Computed values

* NpNi2Si2 in I4/mmm: DFT-r2SCAN net moment 0.00 μB per atom
* Mn2NiAuSn2 in #115: DFT-r2SCAN energy of formation -0.23 eV per atom